DFT results

compound; case; method; result
the transition state of the gas-phase protolysis MoH2(EtCp)2 + HCOOH → MoH2(EtCp)(HCOO) + EtCpH; "singlet path; EtCpH: 1-ethylcyclopentadiene"; ωB97X-D3(BJ); "length of the forming H–C bond 1.13 Å; Mayer bond order of the forming H-C bond 0.85"
TS of the protolysis SiH(CH3)3(g) + CH3SH(g) → SiH(CH3)2(SCH3)(g) + CH4(g); on the S = 0 spin surface; ωB97X-D3(BJ); "length of the forming H–C bond 1.31 Å; Mayer bond order of the forming H-C bond 0.43"
TS of the protolysis Ti(CH3)Cl3(g) + CH3OH(g) → Ti(CH3O)Cl3(g) + CH4(g); on the S = 0 spin surface; ωB97X-D3(BJ); "length of the forming H–C bond 1.39 Å; Mayer bond order of the forming H-C bond 0.40"
the transition state of the gas-phase protolysis TiCpCl3 + HCOOH → Ti(HCOO)Cl3 + CpH; singlet path; ωB97X-D3(BJ); "length of the forming H–C bond 1.39 Å; Mayer bond order of the forming H-C bond 0.47"
transition state of the gas-phase protolysis MnCp2 + HI → MnCpI + CpH; sextet path; ωB97X-D3(BJ); "length of the forming H–C bond 1.97 Å; Mayer bond order of the forming H-C bond 0.10"
the transition state of the gas-phase protolysis Al(CH3CH(CH3)O)(CH3)2 + PH3 → Al(CH3CH(CH3)O)(CH3)(PH2) + CH4; singlet path; ωB97X-D3(BJ); "length of the forming H–C bond 1.53 Å; Mayer bond order of the forming H-C bond 0.29"
product complex of the gas-phase protolysis Rh(MeCp)(chd) + CH3CH2OH → Rh(CH3CH2O)(chd) + MeCpH; "singlet; MeCpH: 1-methylcyclopentadiene, chd: 1,3-cyclohexadiene"; ωB97X-D3(BJ); "d(H–C) for the bond formed by the reaction 1.10 Å; Mayer bond order (MBO) of the H–C bond created during the reaction 0.92"
pre-reaction complex of the gas-phase protolysis In(CH3)(OH)2 + H2O → In(OH)3 + CH4; multiplicity: singlet; ωB97X-D3(BJ); "d(H–C) for the bond formed by the reaction 4.09 Å; Mayer bond order (MBO) of the H–C bond created during the reaction 0.00"